formula, symmetry, system, theory, remark, result
amorphous indium-zinc oxide (1:3 In:Zn), -, "O atom (bonded to 3 Zn; 3.95 Å from the defect) at interstitial H (charge +1; as a hydroxyl; nearest metals Zn at 2.2 Å, Zn at 2.3 Å, Zn at 2.5 Å, Zn at 2.7 Å and Zn at 2.7 Å)", DFT (r2SCAN), "not checked against measurements; a learned potential made the glass; without the cell's charged background, about 0.2 eV higher per unit of positive charge; with the core hole its sign may differ", initial-state O 1s binding energy relative to the average for oxygen in the defect-free film -0.39 eV; initial-state O 1s core-level binding energy shift relative to the same atom in the defect-free structure 0.07 eV
Si dangling bond (backed by two Si and one Ge) with added OH near the interface of HfO2/SiO2 on Si0.5Ge0.5(001) strained to Si, -, "0.6 Å into the Si0.5Ge0.5 from interface 1, the upper (001) face of Si0.5Ge0.5 against SiO2", hybrid DFT (HSE06), "one site in one model; the site was built around H, so may be tight; a lower structure may be missing; its depth differs with its charge; not checked against measurements", "free-radical OH binding energy (positive for binding), total charge 0 unchanged 4.66 eV; OH removal energy to a free OH radical with E_F at the Si0.5Ge0.5 valence-band maximum 4.66 eV; OH-radical binding energy, positive if bound, Fermi level at the gap center of Si0.5Ge0.5 4.59 eV; E_b(OH) relative to the isolated OH radical, E_b > 0 if bound, E_F = E_C of Si0.5Ge0.5 4.22 eV"
pristine TiN (100) facet, -, "Cl atom (bonded to Ti of the surface) of reacted SiMeCl3 (split into CH3Cl2Si (on Ti) and Cl (on Ti)), coverage 0.86 per nm²", RPBE ΔSCF on r²SCAN+rVV10 geometries, not checked against measurements; other products may be lower, "core-level Cl 2p3/2 binding-energy shift (relative to Cl bonded to Si in gaseous SiMeCl3, after adding the adsorbate-free surface's work function) -5.52 eV"
zinc-blende boron nitride, -, "interstitial carbon atom (C_i), charge -1, 1 unpaired electron, no free-carrier scattering, 1e20 defects/cm³, 300 K, relaxation-time approximation", PBEsol (partly with r²SCAN force constants) + T-matrix and Boltzmann transport, "the same calculation in r2SCAN missed its lab check on dopants that give free carriers; the defect's scattering is probably a little low; leaves out scattering by the defect's spin or reorientation; from a small supercell, whose images affect the defect strongly", phonon frequency at 50% cumulative lattice thermal conductivity 6.4 THz; Λ_ph at 50% cumulative κ_ph 190 nm
β-gallium sesquioxide, C2/m, "hydrogen-vacancy pair (H_i–Va_Ga), on the Ga site with 4 O neighbours at a mean 1.84 Å, net spin 2 μB at charge +2 and 1 μB at charge +1", DFT (r2SCAN), the same atoms are lower as another defect; one vibration describes it poorly; such values missed their lab check, "effective phonon energy ħΩ in charge state +2, along the +2/+1 configuration coordinate 19 meV; Huang–Rhys factor in charge state +1, starting from the geometry of charge state +2 73; effective phonon energy ħΩ in charge state +1, along the +2/+1 configuration coordinate 28 meV"
Nb4N3 (niobium nitride), I4/mmm, "vacancy-assisted silver migration, on Nb's site, paired with a vacancy of Nb", PBEsol on r²SCAN geometries, the same calculation in r2SCAN missed its lab check, diffusion activation energy at constant vacancy concentration 3.19 eV
clean MgO(100) slab, -, "ligand transfer O* + WOF4 → O-WOF3* + F*, which hands F to a top Mg atom (originally bonded to 5 O), 1.41 nm² cell", r²SCAN+rVV10, not checked against measurements; a higher saddle may lie on the way; the saddle may be that of another motion, activation energy from the adsorbed state 2.54 eV; transition-state energy relative to the separated reactants -0.39 eV; reverse barrier 0.05 eV
bare Ir(111) surface, -, "ordered monolayer of the alkyne C20H38 (R-C≡CH → RCC* + ½ H2, R = octadecyl), 3.93 molecules per nm², 1 per cell", rev-vdW-DF2, this kind of calculation missed its lab check, "monolayer thickness d between the uppermost atoms of the uncoated substrate and of the molecules, neglecting H 17.8 Å"